First-principles data

We ran r²SCAN+D3(BJ)+SOC on ordered Ta$_{0.625}$Nb$_{0.375}$ (space group #229) (remark: doubtful) and found that its average DOS within approximately ±0.2 eV of the Fermi level is 1.392 states/eV per atom.
We ran DFT-HSE06 on Ge6S3Se2Te (space group Cm) (+1.2% biaxial strain in the (001) plane) and found that its theoretical direct gap E$_{g}$,dir is 0.423 eV.
When Mo$_{4}$AlSn (space group #97) is calculated with MACE-MPA-0 (machine-learned potential), the lowest q = 0 optical phonon frequency ν$_{opt}$ (minus sign if imaginary) is 35.66 cm^-1.
When CaSiS$_{3}$ (space group #221) is calculated with MACE-MPA-0 (machine-learned potential), the V/N is 20 Å³ per atom.
We ran PET-OMat-S+D3(BJ) (machine-learned potential) on C$_{5}$H$_{5}$BrClN (space group #29) (at 1 gigapascals) and found that its lowest q = 0 optical phonon frequency ν$_{opt}$ (minus sign if imaginary) is 19.81 cm^-1.
We ran DFT-PBEsol on Cu3NbSe3Te (space group R3m) and found that its harmonic mean of the directional hole effective masses is 0.484 m_e, its polycrystalline shear modulus in the Voigt-Reuss-Hill approximation is 25.21 GPa, its Young's modulus (Voigt–Reuss–Hill average) is 62.43 GPa, its C$_{11}$ is 68.94 GPa and its C$_{12}$ is 20.32 GPa.
We ran DFT-r2SCAN on Ge$_{7}$C$_{3}$ (space group #8) (same cell size and shape as Si$_{7}$C$_{3}$) and found that its mean NN distance is 1.936 Å and its average first-shell bond length around the Ge site is 2.131 Å.
When Sc$_{6}$AsP$_{2}$Sb$_{3}$ (space group #12) ((010) plane strained biaxially by -1.5%, remaining dimensions unchanged) is calculated with HSE12s+SOC, the theoretical electronic band gap is 0.0 eV.
When ZrFe2B4 (space group Immm) is calculated with DFT-PBEsol, the theoretical electronic band gap is 0.0 eV.
We ran Stillinger-Weber (force field) on Zn$_{6}$Te$_{5}$S (space group #23) (remark: doubtful: it relaxed to a cell whose proportions differ from the given one's by over 8%) and found that its lowest q = 0 optical phonon frequency ν$_{opt}$ (minus sign if imaginary) is 32.77 cm^-1.
When Mo$_{5}$Cu (space group #12) is calculated with DFT-r2SCAN, the E$_{f}$ is 0.3 eV/atom.
When VTe$_{3}$ (space group #63) is calculated with rev-vdW-DF2, the V/N is 25 Å³ per atom.